Simulation summary

At the SevenNet-l3i5 (machine-learned potential) level, tetragonal Cu2 Ga1 Zn1 in #123 shows an energy of formation of -0.09 eV/atom.